Calculated properties

We ran r2SCAN on Zr on Si's site in Si2CN4 (Aea2) (remark: this charge state isn't settled) and found that its minimum Zr–N interatomic distance in charge state +1 is 2.00 Å and its off-centre displacement of the Zr atom at charge +1 is 0.31 Å.